V-Rh compound V$_{15}$Rh [Pm-3m, No. 221], neutral vacant vanadium site (Va$_{V}$) (site 3 of 4), 32 atoms per supercell by DFT-PBEsol => mean density of states in a window of roughly ±0.4 eV centred on E$_F$ 1.327 states/eV per atom
La-Pd-Cu-Sn compound La$_2$PdCu$_3$Sn$_4$ [C222, No. 21], substitutional germanium impurity at the tin site (GeSn) (site 2 of 3), 1 out of 12 by hybrid DFT (HSE06) => mean density of states in a window of roughly ±0.4 eV centred on E$_F$ 0.354 states/eV per atom
Heusler VNi$_2$Ga by DFT (r2SCAN) => mean density of states in a window of roughly ±0.4 eV centred on E$_F$ 0.859 states/eV per atom
Sc3ZrSn2 [P-4m2], neutral Sc-on-Zr antisite, 24-atom cell by DFT (r2SCAN) => mean density of states in a window of roughly ±0.4 eV centred on E$_F$ 0.732 states/eV per atom
Mn$_4$CrO$_8$ (manganese chromium oxide) [C2/m, No. 12] by r²SCAN+rVV10 (remark: not the ground state) => mean density of states in a window of roughly ±0.4 eV centred on E$_F$ 0.208 states/eV per atom, electron spin polarization in an energy window around E$_F$ 6.66 %, maximum local spin moment 4.190 μB
Sr-Mg-Ga-Sn compound Sr$_2$MgGa$_3$Sn$_4$ [P-4m2, No. 115], neutral magnesium-on-strontium antisite defect (MgSr), 30 atoms per supercell by hybrid DFT (HSE06) => mean density of states in a window of roughly ±0.4 eV centred on E$_F$ 0.314 states/eV per atom
Sc$_4$InC$_2$S [P-6m2, No. 187], neutral nitrogen interstitial (N$_{i}$), 32 atoms per supercell by vdW-DF-C09 => mean density of states in a window of roughly ±0.4 eV centred on E$_F$ 0.333 states/eV per atom
BeCuS$_2$ (beryllium copper sulfide) [P-4m2, No. 115] by GAM => mean density of states in a window of roughly ±0.4 eV centred on E$_F$ 0.549 states/eV per atom
Ir2CuZn5 [I4/mmm], Ag substituting for Zn (next to 2 Cu, 4 Ir and 6 Zn), 1 in 20 by DFT (r2SCAN) => mean density of states in a window of roughly ±0.4 eV centred on E$_F$ 0.315 states/eV per atom
rock-salt ScS [Fm-3m, No. 225] by LAK => mean density of states in a window of roughly ±0.4 eV centred on E$_F$ 0.542 states/eV per atom
LaRhNiSnSb [Cmme, No. 67], substitutional indium impurity at the antimony site (InSb), 1 out of 6 by DFT (r2SCAN) => mean density of states in a window of roughly ±0.4 eV centred on E$_F$ 0.546 states/eV per atom
Hf$_6$VCN$_6$ [I4/mmm, No. 139], substitutional fluorine impurity at the nitrogen site (F$_{N}$) (site 1 of 3), 16.7% F substitution by rVV10+U => mean density of states in a window of roughly ±0.4 eV centred on E$_F$ 0.349 states/eV per atom
Pt-Ag-Hg-Cu compound PtAgHg$_3$Cu$_3$ [Pmmm, No. 47] by DFT-PBEsol => mean density of states in a window of roughly ±0.4 eV centred on E$_F$ 0.316 states/eV per atom, maximum phonon frequency at Γ (simulation cell) 181.5 1/cm
ScPdSi (scandium palladium silicide) [Pnma, No. 62] by DFT (r2SCAN) => mean density of states in a window of roughly ±0.4 eV centred on E$_F$ 0.528 states/eV per atom
ZrWGe (zirconium tungsten germanide) [Pnma, No. 62] by r²SCAN+SOC => mean density of states in a window of roughly ±0.4 eV centred on E$_F$ 0.377 states/eV per atom
Ir-Pt-Al compound Ir$_3$PtAl$_4$ [Pmmm, No. 47] by DFT-PBEsol => mean density of states in a window of roughly ±0.4 eV centred on E$_F$ 0.239 states/eV per atom
Ti$_2$Si$_3$ (titanium silicide) [P6$_3$/mmc, No. 194], substitutional manganese impurity at the titanium site (MnTi), 1 out of 16 by vdW-DF-C09 => mean density of states in a window of roughly ±0.4 eV centred on E$_F$ 0.576 states/eV per atom, electron spin polarization in an energy window around E$_F$ -0.33 %, total spin magnetic moment of the cell 2.299 μB, maximum local spin moment 2.267 μB
Hf$_2$Se$_3$ (hafnium selenide) [P-31c, No. 163] by vdW-DF-C09 => mean density of states in a window of roughly ±0.4 eV centred on E$_F$ 0.419 states/eV per atom
SrCu$_2$AsSb [P4/nmm, No. 129], substitutional bismuth impurity at the antimony site (BiSb), 1 out of 8 by HISS => mean density of states in a window of roughly ±0.4 eV centred on E$_F$ 0.268 states/eV per atom
Au6Cu5 [Immm], Ag substituting for Au (next to 5 Au and 6 Cu), 1 in 18 by hybrid DFT (HSE06) (remark: doubtful: it relaxed to a cell whose proportions differ from the given one's by over 8%) => mean density of states in a window of roughly ±0.4 eV centred on E$_F$ 0.217 states/eV per atom
TiNiSi (titanium nickel silicide) [P-62m, No. 189], neutral vacant nickel site (VNi), 27 atoms per supercell by HSEsol => mean density of states in a window of roughly ±0.4 eV centred on E$_F$ 0.406 states/eV per atom
TaSi$_2$C$_3$ [Cm, No. 8], substitutional tungsten impurity at the tantalum site (WTa) (site 2 of 2), 1 out of 6 by hybrid DFT (HSE06) => mean density of states in a window of roughly ±0.4 eV centred on E$_F$ 0.175 states/eV per atom
Ru-Pt compound Ru$_5$Pt$_3$ [Cmm2, No. 35], neutral vacant ruthenium site (VRu) (next to 5 Pt and 7 Ru), 32 atoms per supercell by r²SCAN+D3(BJ)-ATM => mean density of states in a window of roughly ±0.4 eV centred on E$_F$ 1.124 states/eV per atom
Co$_2$Ni$_2$Si$_3$Ge$_5$ [Cm, No. 8], neutral germanium-on-silicon antisite defect (GeSi) (site 2 of 3), 36 atoms per supercell by BEEF-vdW => mean density of states in a window of roughly ±0.4 eV centred on E$_F$ 0.298 states/eV per atom
Ti$_4$MoC$_5$ (titanium molybdenum carbide) [R-3m, No. 166] by DFT (LDA) => mean density of states in a window of roughly ±0.4 eV centred on E$_F$ 0.281 states/eV per atom
NbSe$_2$ (niobium selenide) [P6$_3$/mmc, No. 194], substitutional bromine impurity at the selenium site (BrSe) (site 2 of 2), 1 out of 32 by r²SCAN+D3(BJ) (remark: doubtful: the cells may differ in a second way, such as a distortion that only some of them made, so their differences needn't come from the stated change) => mean density of states in a window of roughly ±0.4 eV centred on E$_F$ 0.535 states/eV per atom
Pd-Au-In-Sn compound Pd$_2$Au$_8$InSn [P-1, No. 2] by DFT-PBEsol => mean density of states in a window of roughly ±0.4 eV centred on E$_F$ 0.320 states/eV per atom, PdAu$_4$In–PdAu$_4$Sn mixing energy (C2/m endmembers as reference) -0.979 meV atom⁻¹
Zr-Ti-Fe compound ZrTi$_3$Fe$_4$ [P4/mmm, No. 123], neutral zirconium-on-iron antisite defect (ZrFe), 32 atoms per supercell by DFT (r2SCAN) (remark: doubtful) => mean density of states in a window of roughly ±0.4 eV centred on E$_F$ 0.492 states/eV per atom
ZnCo5Al3Si6 [P31m], far pair by DFT-PBEsol => mean density of states in a window of roughly ±0.4 eV centred on E$_F$ 0.231 states/eV per atom
TiWMo2Co12 [P-6m2], vanadium incorporated on the Mo sublattice, 1 in every 6 substituted by hybrid DFT (HSE06) => mean density of states in a window of roughly ±0.4 eV centred on E$_F$ 0.436 states/eV per atom
YZnGe (yttrium zinc germanide) [P6$_3$/mmc, No. 194], substitutional gallium impurity at the zinc site (GaZn), 1 out of 12 by BEEF-vdW => mean density of states in a window of roughly ±0.4 eV centred on E$_F$ 0.276 states/eV per atom
Mo-Ru-Co compound Mo$_2$Ru$_3$Co [Cm, No. 8] by DFT-PBEsol => mean density of states in a window of roughly ±0.4 eV centred on E$_F$ 1.030 states/eV per atom, electron spin polarization in an energy window around E$_F$ -1.26 %, maximum local spin moment 0.293 μB